First-principles data

When the reaction cyclo[CH2CH2CH2CHCH]* → cyclo[CH2CH2CHCHCH]* + H* on Ir(211) is calculated with r2SCAN+rVV10//rev-vdW-DF2 (remark: the same calculation in rev-vdW-DF2 missed its lab check), the reaction barrier measured from the adsorbed reactant is 0.23 eV and the transition-state energy relative to the gas-phase reactant is -2.35 eV.
We ran ωB97X-D3(BJ) on gaseous BH2(SiMe3)⁻ (doublet, anion of: (trimethylsilyl)borane) and found that its distance between the central B atom and a coordinating H atom is 1.218 Å, its d(B–Si) is 1.963 Å, its θ_H-B-H is 118 degrees and its H-B-Si bond angle is 121 degrees.
When an O atom (bonded to 2 In, 1 Ga and 1 Zn; to 3 In without the defect; 3.66 Å from the defect) at interstitial H (charge -1; as a hydroxyl; nearest metals Ga at 2.3 Å, Zn at 2.6 Å, In at 2.8 Å, In at 2.8 Å and Zn at 2.9 Å) in underdense amorphous InGaZnO4 of density 5.53 g/cm³ is calculated with r2SCAN meta-GGA (remark: not checked against measurements; a learned potential made the glass; it may ionize in a larger cell; metals trap two of the electrons, and in HSE06 such forms are almost never as stable as charge +1; includes a lasting rearrangement of the glass; without the cell's charged background, about 0.2 eV higher per unit of positive charge; with the core hole its sign may differ), the initial-state oxygen 1s core-electron binding energy minus its mean value in the film without defects is -0.91 eV and the O 1s binding energy shift without final-state effects, relative to the same atom in the absence of the defect is -0.41 eV.
When an N atom (in C6H18N3Sn; bonded to 2 C and Sn; N-C 1.45 Å, N-Sn 2.06 Å) of reacted Sn(NMe2)4 (split into C6H18N3Sn (on Ru) and C2H6N (on Ru)) on Ru(0001), with a quarter layer of O in hcp hollows (2×2) (coverage 0.99 per nm²) is calculated with RPBE ΔSCF on r2SCAN+rVV10 geometries (remark: not checked against measurements; other products may be lower), the N 1s binding energy shift with respect to N bound to 2 C and one Sn in gas-phase TDMASn after adding the work function of the adsorbate-free surface is -0.67 eV.
When an O atom (bonded to Mo, and to Ti of the surface; one of 2 alike) of intact adsorbed MoO2Cl2 on bare TiN(100) (coverage 0.86 per nm²) is calculated with r2SCAN on r2SCAN+rVV10 geometries, the net Bader charge of the oxygen atom in the ground state is -1.02 e, the Bader charge on core-ionised O, counting the hole's positive charge is -0.71 e and the adsorbate Bader electron gain in the core-hole state (overstates charge transfer) is 0.84.
We ran LAK on r2SCAN geometries on an O atom (bonded to 3 Ga; 3.06 Å from the defect) at interstitial H (charge -1; as a hydroxyl; nearest metals Ga at 2.4 Å, Ga at 2.4 Å, Ga at 2.8 Å, Ga at 3.2 Å and Ga at 3.4 Å) in Ga2O3 with an amorphous structure (remark: such values missed their lab check; a learned potential made the glass; metals trap two of the electrons, and in HSE06 such forms are almost never as stable as charge +1; includes a lasting rearrangement of the glass) and found that its C_Q (e²qQ/h) of ¹⁷O is 5.93 MHz.
When H2O/SrO-terminated tetragonal SrTiO3(001) (clean) (coverage 0.83 per nm², reacted: split into OH (on Sr) and H (on O), 1 O-H bond opened) is calculated with HSE06-D3//r2SCAN+rVV10 (remark: the real surface's reconstruction is left out; other products may be lower), the reactive adsorption energy relative to the gas-phase molecule (negative = exothermic) is -1.48 eV.
We ran HSE06 (partly with r2SCAN force constants) + T-matrix and Boltzmann transport on Cr on Si's site in diamond cubic Si in Fd-3m (neutral, 2 unpaired electrons, 1e20 defects/cm³) (remark: the same calculation in r2SCAN missed its lab check; leaves out scattering by the defect's spin or reorientation; from a small supercell, whose images affect the defect strongly) and found that its lattice thermal conductivity (T = 300 K, boundary mean free path Λb = 20 nm) is 13.0 W/m-K, its lattice thermal conductivity (T = 300 K, boundary mean free path Λb = 100 nm) is 24.5 W/m-K and its lattice thermal conductivity (T = 300 K, boundary mean free path Λb = 1000 nm) is 39.4 W/m-K.